r²SCAN+rVV10 gives C16H12ClFO3S [P-1] a mean electron effective mass of 13.00 m_e.

r²SCAN gives K3TlNp2O9 [P-3m1] a mean electron effective mass of 1.60 m_e.

r²SCAN+U predicts that HgMn3O7 [No. 148] has a mean electron effective mass of 1.90 m_e.

r²SCAN+rVV10 predicts that Br15CoHf6 [No. 229] has a mean electron effective mass of 1.20 m_e.

r²SCAN gives Sc6PuO12 [R-3] a mean electron effective mass of 37.00 m_e.

r²SCAN predicts that H6K2Zr [No. 40] has a mean electron effective mass of 1.80 m_e.

r²SCAN+rVV10 gives CuLa3Se7Si [No. 173] a mean electron effective mass of 0.85 m_e.

r²SCAN+U predicts that O5SiVZn [No. 2] has a mean electron effective mass of 2.80 m_e.

r²SCAN gives ClMoS [No. 216] a mean electron effective mass of 0.90 m_e.

r²SCAN+U gives UBrF2 [Cmcm] a mean electron effective mass of 5.60 m_e.

r²SCAN+rVV10 gives C11H20Cl3GaN2 [No. 2] a mean electron effective mass of 6.50 m_e.

r²SCAN gives BaBiF7Mg [No. 14] a mean electron effective mass of 2.70 m_e.

r²SCAN+rVV10 gives C16H18ClN3O2 [No. 2] a mean electron effective mass of 33.00 m_e.

r²SCAN+rVV10 gives AtBrIn [No. 8] a mean electron effective mass of 0.98 m_e.

r²SCAN+rVV10 predicts that CdCl6TlTm [No. 163] has a mean electron effective mass of 0.74 m_e.

r²SCAN+rVV10 gives C16H8Br2N2 [Cc] a mean electron effective mass of 20.00 m_e.